compound & space group & system & lab value & method & calculated smallest valence-to-conduction band gap at the same k-point [eV] \\
\hline
NaLiHfF6 & P312 & - & - & GW (G₀W₀@r2SCAN) & 11.85 \\
BaCdB2O5 & C2 & - & - & r2SCAN+D3(BJ) & 3.784 \\
KSr2O6I & R-3 & +0.75% biaxial strain in the (11-20) plane & - & DFT (PBEsol) & 3.099 \\
kesterite Cu2ZnGeS4 & - & +1.5% biaxial strain in the (110) plane & unstrained Cu2ZnGeS4 (kesterite, I-4): band gap 1.85 eV (direct) & GLLB-SC & 1.852 \\
Hf2SnPtSe8 & P3m1 & - & - & r2SCAN+rVV10 & 1.283 \\
LuAuO2 & P63/mmc & - & - & LDA (VWN) & 2.526 \\
Ba2SrCaTe4 & P2/m & - & - & HSE06 hybrid DFT & 2.297 \\
Al7PSb6 & I-4m2 & - & - & HSE06 hybrid DFT & 1.484 \\
TiSiC2 & P-4m2 & -1% uniaxial strain along [110] & - & r2SCAN meta-GGA & 0.800 \\
Mg2ZnO3 & P-6m2 & +2% biaxial strain in the (0001) plane & - & evGW@r2SCAN & 5.448 \\
BaIn2Te4 & P4/nbm & - & - & r2SCAN50 & 3.681 \\
ScIn2AuO6 & P-1 & - & - & SCAN+rVV10 & 2.336 \\
YKSe2 & P-3m1 & - & - & r2SCANh & 3.511 \\
Cs2RbInF6 & R-3 & - & - & DD-r2SCANH & 11.23 \\
ZnSiO3 & Amm2 & - & - & GW (G₀W₀@r2SCAN) & 5.823 \\
SrCaYAgSe4 & P2/m & +1.6% biaxial strain in the (001) plane & - & r2SCAN meta-GGA & 1.783 \\